[rev-vdW-DF2] α-cristobalite SiO2(101) surface with 4.9 single silanol groups per nm², band of the O-H stretch of weakly hydrogen-bonded OH bonded to Si (one mode per cell) at the reacting site after the step O-H* + SiMe2(NMe2)2 → O-SiMe2(NMe2)* + HNMe2, A_cell = 1.6 nm² (remark: such values missed their lab check in r2SCAN+rVV10; the product may have lower forms): wave number (harmonic) = 3553 cm-1
[rev-vdW-DF2] clean Si(111)-2×2 with adatoms, band of the Si-Si stretch of SiH3 bonded to Si (mixed with the motion of the slab's own bonds; one mode per cell) at the reacting site after the step SiH4(g) → SiH3* + H* (at an adatom and the nearest rest atom (bare Si and bare Si)), A_cell = 1.5 nm² (remark: the product may have lower forms): wave number (harmonic) = 443 cm-1